Simulation summary

Compound; System; Functional; Remark; Result
reaction Sc(CH3NCH2)* → Sc* + CH3NCH2* on Al/Sc-terminated Al3Sc(111); -; rev-vdW-DF2; this method puts whole depositions too far uphill; Δ_rE for separately adsorbed species 0.44 eV
elementary step CH3C(CH3)OH* + * → CH3C(CH3)O* + H* on Ni(111); -; RPBE//rev-vdW-DF2; not checked against measurements; Δ_rE for separately adsorbed species -0.39 eV
amorphous SiO2 with 4.1 OH per 100 Å² of surface; "reaction BuCCH → C6H9* + H* (by C-H scission, opening one of the surface's Si-O bonds; BuCCH = 1-hexyne), surface cell area 1.45 nm²"; rev-vdW-DF2//r2SCAN+rVV10; "not checked against measurements; one patch of a glass that a learned potential made; the slab has a lower form"; E(adsorbed products) − E(separated reactants), with the surface annealed -0.17 eV
Langmuir–Hinshelwood step acac(a) + N2H4(a) → Hacac(a) + NH2NH(a) over Mo(111); Hacac: acetylacetone (enol), acac: acetylacetonate; rev-vdW-DF2; not checked against measurements; Δ_rE for separately adsorbed species -0.06 eV
amorphous TiO2 with 4.1 OH per 100 Å² of surface; "reaction O-H* + Hf(NMe2)4 → O-Hf(NMe2)3* + HNMe2 (Hf(NMe2)4 = tetrakis(dimethylamido)hafnium) at a full inhibitor layer of butanethiol (bound by BuSH + OH* → C4H9S* + H2O; 2.7 per nm²), surface cell area 1.46 nm²"; HSE06-D3(BJ)//r2SCAN+rVV10; "not checked against measurements; a surface atom is drawn up, over an unknown barrier; one patch of a glass that a learned potential made"; "reaction energy from the separated reactants to the adsorbed products -1.94 eV; reaction energy from the separated reactants to the separated products -1.16 eV"
bare monoclinic ZrO2(-111); etch step F2(g) → F (on 1 O and 1 Zr) + F (on 1 Zr) (F2 breaking its F-F bond), 1.33 nm² cell; RPBE//r2SCAN+rVV10; not checked against measurements; product energy minus the sum of the isolated reactant energies -1.76 eV
surface decomposition of AlClI2* to AlClI* + I* on the Al termination of Al3Ti(110); -; r2SCAN+rVV10//rev-vdW-DF2; this method puts whole depositions too far uphill; Δ_rE for separately adsorbed species 0.01 eV
Ge(100)-(2×1), with one H on each dimer atom; reaction PH3 → PH2* + H*, 1.28 nm² cell; ωB97M-V//r2SCAN+rVV10; not checked against measurements; reaction energy from the separated reactants to the adsorbed products -0.22 eV
the reaction RhCl(CO)* → RhCl* + CO* on Rh(111) precovered with 6.0 N per nm²; 1.01 nm² cell; optB88-vdW//rev-vdW-DF2; "this method puts whole depositions too far uphill; the layer has a lower arrangement that the search missed"; Δ_rE for separately adsorbed species -0.04 eV
clean (100)-oriented TiN surface; "reaction tBuCOOH → O2CtBu* + H* (by O-H scission, with the H going to the surface's N; tBuCOOH = pivalic acid), surface cell area 1.16 nm²"; RPBE//r2SCAN+rVV10; not checked against measurements; reaction energy from the separated reactants to the adsorbed products -0.57 eV
elementary step Si2H6* + Cl* → SiH3SiH2* + HCl* on Cu(111); -; rev-vdW-DF2; "not checked against measurements; an adsorbate has partly split"; Δ_rE for separately adsorbed species 0.99 eV
amorphous Al2O3 with 7.2 OH per nm²; "reaction O-H* + Ru(EtCp)2 → O-Ru(EtCp)* + EtCpH (Ru(EtCp)2 = bis(ethylcyclopentadienyl)ruthenium) at a full inhibitor layer of bis(dimethylamino)dimethylsilane (bound by SiMe2(NMe2)2 + H* → SiC4H12N* + C2H7N; 1.8 per nm²), less one molecule per cell,, 1.11 nm² cell"; rev-vdW-DF2//r2SCAN+rVV10; "not checked against measurements; one patch of a glass that a learned potential made; the slab has a lower form"; "reaction energy from the separated reactants to the adsorbed products 0.52 eV; reaction energy from the separated reactants to the separated products 1.58 eV"
Cu2O(100) slab with 5.6 bridge-bonded OH per nm² (native Cu oxide model); reaction Ru(EtCp)(NC4H4) → Ru(NC4H4)* + EtCp* (Ru(EtCp)(NC4H4) = (ethylcyclopentadienyl)(pyrrolyl)ruthenium), surface cell area 1.43 nm²; rev-vdW-DF2//r2SCAN+rVV10; not checked against measurements; reaction energy from the separated reactants to the adsorbed products 1.45 eV
elementary step CCHC(O)CHC* + * → CCHCO* + CHC* on Ru(0001); -; r2SCAN+rVV10//rev-vdW-DF2; not checked against measurements; Δ_rE for separately adsorbed species 0.10 eV
the reaction MoO(NH2)Cl2* → MoO(NH2)Cl* + Cl* on Mo/N-terminated β-Mo2N(001); -; rev-vdW-DF2; this method puts whole depositions too far uphill; Δ_rE for separately adsorbed species 0.27 eV
NH2N(a) → NHN(a) + H(a) on HfN(100)-Hf/N; -; optB88-vdW//rev-vdW-DF2; "not checked against measurements; the program warned about an electronic state"; Δ_rE for separately adsorbed species -0.66 eV
C2H6* → 2 CH3* on the Si-terminated (112) surface of tetragonal MoSi2; -; rev-vdW-DF2; not checked against measurements; Δ_rE for separately adsorbed species -1.24 eV
amorphous Ta2O5 with 4.7 OH per nm²; "reaction MoCl5 → MoCl4* + Cl* at a full inhibitor layer of butanethiol (bound by BuSH + OH* → C4H9S* + H2O; 3.1 per nm²), 1.27 nm² cell"; optB88-vdW//r2SCAN+rVV10; "not checked against measurements; one patch of a glass that a learned potential made; other bonds change too; the slab has a lower form"; reaction energy from the separated reactants to the adsorbed products -0.58 eV
W(110) (clean surface); "reaction Ru(tmm)(CO)3 → C7H5O3Ru* + H* (by C-H scission; Ru(tmm)(CO)3 = tricarbonyl(trimethylenemethane)ruthenium) at a full inhibitor layer of pyridine (bound by pyridine → C5H4N* + ½ H2; 4.7 per nm²), less one molecule per cell,, surface cell area 1.48 nm²"; optB88-vdW//r2SCAN+rVV10; "not checked against measurements; the inhibitors move aside, over an unknown barrier"; reaction energy from the separated reactants to the adsorbed products -0.83 eV
cleavage of one H atom from adsorbed CH3CH2CH2CH to form CH3CH2CH2C* and H* on the Sc/Si termination of ScSi(010) (axes chosen so that c < a < b); -; r2SCAN+rVV10//rev-vdW-DF2; "not checked against measurements; the program warned about an electronic state"; Δ_rE for separately adsorbed species -0.17 eV
SiN:H (amorphous, H content 20 at.%, model Si44N62H26); reaction Si-H + HBr → Si-Br + H2 of one molecule with one Si-H bond, attack at Si with bonds of 1.48 Å to H and 1.74, 1.75 and 1.78 Å to N, leaving H attached to 1 Si, at one 1.48 Å bond selected for a low-energy TS; rev-vdW-DF2 on r2SCAN+rVV10 geometries; "the same calculation in r2SCAN+rVV10 missed its lab check on reaction energies; the glass is a bond-switching model"; E_products − E_reactants (free molecule and empty glass as reactants, byproduct removed to the gas phase) -0.83 eV
Pt(111) + 3.7 F nm⁻² (terrace); etch step *PtF + *F → PtF2(g) (the Pt is an adatom, and takes F from the terrace), 1.07 nm² supercell; rev-vdW-DF2//r2SCAN+rVV10; "not checked against measurements; its electronic state is in doubt; the product is barely a minimum"; ΔE_r for forming the adsorbed products, before they desorb 0.22 eV
reaction Ti(CH3CH(CH3)O)2* + H* → Ti(CH3CH(CH3)O)* + CH3CH(CH3)OH* on Si-terminated C54-TiSi2(111); -; RPBE//rev-vdW-DF2; this method puts whole depositions too far uphill; Δ_rE for separately adsorbed species 0.46 eV
elementary step PH2* + * → PH* + H* on Co(0001); -; r2SCAN+rVV10//rev-vdW-DF2; not checked against measurements; Δ_rE for separately adsorbed species -0.39 eV